Simulation summary

According to r²SCAN+rVV10, orthorhombic ordered Cs0.5K0.5CdCl3 (Cmcm, no. 63) has an average QTAIM atomic volume of Cs of 33.1 Å³, an average QTAIM atomic volume of K of 20.8 Å³, an average QTAIM atomic volume of Cd of 16.9 Å³ and an average QTAIM atomic volume of Cl of 30.0 Å³. At the r2SCAN level, Ca2MnPt4Ga3 (P-4m2) shows an average QTAIM atomic volume of Ca of 13.5 Å³, an average QTAIM atomic volume of Mn of 13.0 Å³, an average QTAIM atomic volume of Pt of 25.5 Å³ and an average QTAIM atomic volume of Ga of 14.8 Å³. According to r2SCAN, cubic RhSi64 (P-43m, no. 215) has an average QTAIM atomic volume of Rh of 17.8 Å³ and an average QTAIM atomic volume of Si of 19.9 Å³. According to r2SCAN, orthorhombic K3EuGe3O8(OH)2 (Pnma, no. 62) has an average QTAIM atomic volume of K of 20.8 Å³, an average QTAIM atomic volume of Eu of 15.4 Å³, an average QTAIM atomic volume of Ge of 8.1 Å³, an average QTAIM atomic volume of O of 18.0 Å³ and an average QTAIM atomic volume of H of 1.5 Å³. According to r2SCAN, rhombohedral DyNi3Al9 (R32, no. 155) has an average QTAIM atomic volume of Dy of 16.5 Å³, an average QTAIM atomic volume of Ni of 29.3 Å³ and an average QTAIM atomic volume of Al of 11.0 Å³. According to r2SCAN, monoclinic ordered Sc3Ga1.5Al0.5 (P21/m, no. 11) has an average QTAIM atomic volume of Sc of 13.5 Å³, an average QTAIM atomic volume of Ga of 29.0 Å³ and an average QTAIM atomic volume of Al of 31.7 Å³. At the r2SCAN level, tetragonal Au6InSn (I4/mmm, no. 139) shows an average QTAIM atomic volume of Au of 20.0 Å³, an average QTAIM atomic volume of In of 16.1 Å³ and an average QTAIM atomic volume of Sn of 17.5 Å³. According to r2SCAN, NdB2C2 (P4/mbm) has an average QTAIM atomic volume of Nd of 17.9 Å³, an average QTAIM atomic volume of B of 3.7 Å³ and an average QTAIM atomic volume of C of 15.1 Å³. At the r²SCAN+rVV10 level, triclinic C14H14AgClN4O4 (P-1, no. 2) shows an average QTAIM atomic volume of Ag of 22.8 Å³, an average QTAIM atomic volume of C of 9.8 Å³, an average QTAIM atomic volume of O of 16.7 Å³, an average QTAIM atomic volume of N of 11.7 Å³, an average QTAIM atomic volume of H of 6.1 Å³ and an average QTAIM atomic volume of Cl of 5.5 Å³. At the r2SCAN level, Nb2Fe5SiB2 (P4/mbm) shows an average QTAIM atomic volume of Nb of 11.9 Å³, an average QTAIM atomic volume of Fe of 10.7 Å³, an average QTAIM atomic volume of Si of 11.8 Å³ and an average QTAIM atomic volume of B of 7.9 Å³. According to r2SCAN, monoclinic AgCuSe2 (C2/m, no. 12) has an average QTAIM atomic volume of Ag of 20.1 Å³, an average QTAIM atomic volume of Cu of 13.4 Å³ and an average QTAIM atomic volume of Se of 24.6 Å³. At the r²SCAN+U+rVV10 level, monoclinic C4H8K2N4NiO10 (P21/c, no. 14) shows an average QTAIM atomic volume of K of 19.0 Å³, an average QTAIM atomic volume of Ni of 11.4 Å³, an average QTAIM atomic volume of C of 5.1 Å³, an average QTAIM atomic volume of O of 15.5 Å³, an average QTAIM atomic volume of N of 10.7 Å³ and an average QTAIM atomic volume of H of 1.6 Å³. At the r²SCAN+U level, monoclinic Pb2VO(AsO4)2 (P21/c, no. 14) shows an average QTAIM atomic volume of Pb of 20.3 Å³, an average QTAIM atomic volume of V of 7.2 Å³, an average QTAIM atomic volume of As of 7.6 Å³ and an average QTAIM atomic volume of O of 13.8 Å³. At the r2SCAN level, Ba5Yb8Zn4O21 (I4/m) shows an average QTAIM atomic volume of Ba of 22.7 Å³, an average QTAIM atomic volume of Yb of 12.0 Å³, an average QTAIM atomic volume of Zn of 9.3 Å³ and an average QTAIM atomic volume of O of 13.2 Å³. At the r2SCAN level, orthorhombic Sc3PtO (Cmcm, no. 63) shows an average QTAIM atomic volume of Sc of 11.7 Å³, an average QTAIM atomic volume of Pt of 33.1 Å³ and an average QTAIM atomic volume of O of 13.1 Å³. At the r2SCAN level, tetragonal Dy3Ga2 (I4/mcm, no. 140) shows an average QTAIM atomic volume of Dy of 20.0 Å³ and an average QTAIM atomic volume of Ga of 32.0 Å³. According to r2SCAN, monoclinic MgSc5N6 (C2/m, no. 12) has an average QTAIM atomic volume of Mg of 4.9 Å³, an average QTAIM atomic volume of Sc of 8.6 Å³ and an average QTAIM atomic volume of N of 14.6 Å³. According to r2SCAN, tetragonal Li4Cu2GaGe (P-4m2, no. 115) has an average QTAIM atomic volume of Li of 3.4 Å³, an average QTAIM atomic volume of Cu of 20.0 Å³, an average QTAIM atomic volume of Ga of 24.4 Å³ and an average QTAIM atomic volume of Ge of 26.4 Å³. According to r2SCAN, orthorhombic ScRhAl2 (Cmcm, no. 63) has an average QTAIM atomic volume of Sc of 11.6 Å³, an average QTAIM atomic volume of Rh of 32.5 Å³ and an average QTAIM atomic volume of Al of 11.9 Å³. According to r2SCAN, IrPtGa4 (I41/amd) has an average QTAIM atomic volume of Ir of 23.5 Å³, an average QTAIM atomic volume of Pt of 23.9 Å³ and an average QTAIM atomic volume of Ga of 13.9 Å³. According to r2SCAN, monoclinic Y4CuAl (C2/c, no. 15) has an average QTAIM atomic volume of Y of 22.9 Å³, an average QTAIM atomic volume of Cu of 29.8 Å³ and an average QTAIM atomic volume of Al of 42.1 Å³. At the r2SCAN level, Ba2Mg6In (C2/m) shows an average QTAIM atomic volume of Ba of 32.4 Å³, an average QTAIM atomic volume of Mg of 25.8 Å³ and an average QTAIM atomic volume of In of 54.0 Å³. According to r2SCAN, orthorhombic La7In3 (Immm, no. 71) has an average QTAIM atomic volume of La of 29.4 Å³ and an average QTAIM atomic volume of In of 40.0 Å³. At the r²SCAN+rVV10 level, monoclinic CsYGeSe3 (P21/m, no. 11) shows an average QTAIM atomic volume of Cs of 37.4 Å³, an average QTAIM atomic volume of Y of 15.0 Å³, an average QTAIM atomic volume of Ge of 19.7 Å³ and an average QTAIM atomic volume of Se of 37.7 Å³.